Crystal; Case; Method; Distance between C and Cl [Å]; Center–ligand internuclear distance R(C–I) [Å]; Cl-C-I bond angle [deg]; I-C-I bond angle [deg]
gaseous CClI2⁺; singlet, cation of: chlorodiiodomethyl radical; ωB97X-D3(BJ); 1.647; 2.003; 120; 121